First-principles data

ordered In0.5Ga0.5S (space group P-6m2), neutral gallium vacancy (VGa), 32-site supercell / PBE+D3(BJ) (remark: doubtful: the moment doesn't fit the electron count, so bands are partly filled on this k-mesh) / total magnetic moment per cell: 0.786 μ_B / largest single-site spin moment (m_max): 0.058 μ_B
TiSnS4 (space group P-3m1), chlorine replacing sulfur (ClS) (next to 3 Ti), 1 out of 16 / LDA (remark: doubtful) / total magnetic moment per cell: 0.000 μ_B / largest single-site spin moment (m_max): 0.000 μ_B
ScIn3O6 (space group R3), neutral In vacancy (site 3 of 3), 30-atom cell / PBE / total magnetic moment per cell: 2.999 μ_B / largest single-site spin moment (m_max): 0.524 μ_B
RbMgBO3 (space group P63/mmc), silicon replacing boron (SiB), 1 out of 6 / PBEsol+D3(BJ) / total magnetic moment per cell: 1 μ_B / largest single-site spin moment (m_max): 0.243 μ_B
zinc-blende AlAs (space group F-43m), Se substituting for As, 1 in 16 / r2SCAN+D3(BJ) (remark: doubtful) / total magnetic moment per cell: 0.137 μ_B / largest single-site spin moment (m_max): 0.002 μ_B
Mg2SiGeO6 (space group R3), indium replacing silicon (InSi), 1 out of 4 / LDA / total magnetic moment per cell: 0.999 μ_B / largest single-site spin moment (m_max): 0.080 μ_B
M'-type YTaO4, neutral yttrium vacancy (VY), 24-site supercell / PBE / total magnetic moment per cell: 3.001 μ_B / largest single-site spin moment (m_max): 0.427 μ_B
ordered Hf0.5Zr0.5O2 (space group C2/m), neutral hafnium vacancy (VHf), 36-site supercell / PBEsol / total magnetic moment per cell: 3.999 μ_B / largest single-site spin moment (m_max): 0.638 μ_B
Sc2InGaO6 (space group R3), lead replacing gallium (PbGa), 1 out of 4 / PBE / total magnetic moment per cell: 1 μ_B / largest single-site spin moment (m_max): 0.241 μ_B
Sc2InAlO6 (space group R3), neutral aluminum vacancy (VAl), 40-site supercell / r2SCAN / total magnetic moment per cell: 3 μ_B / largest single-site spin moment (m_max): 0.540 μ_B
AlInO3 (space group P63/mmc), titanium replacing aluminum (TiAl), 1 out of 8 / PBEsol (remark: doubtful) / total magnetic moment per cell: 0.438 μ_B / largest single-site spin moment (m_max): 0.266 μ_B
ordered SnS1.75Se0.25 (space group R3m), arsenic replacing sulfur (AsS) (site 2 of 3), 14.3% As substitution / r2SCAN (remark: doubtful: the moment doesn't fit the electron count, so bands are partly filled on this k-mesh) / total magnetic moment per cell: 0.502 μ_B / largest single-site spin moment (m_max): 0.145 μ_B